According to HSE06, tetragonal YIn2GaN4 in I4/mmm (using the YSc2GaN4 cell parameters) has a calculated electronic band gap of 1.26 eV. According to RPBE, tetragonal La2FeAlO6 in P4/mmm (at p = 6 GPa) has a calculated electronic band gap of 0.00 eV.